Benchmark for MnCu2Sb (Fm-3m)

Lattice constant a. Measurements give 6.097 Å (L2_1 (Heusler)) and 6.096 Å (Cu2MnAl type). Calculations give 6.279 Å with DFT (r2SCAN) and 6.193 Å with DFT (PBEsol).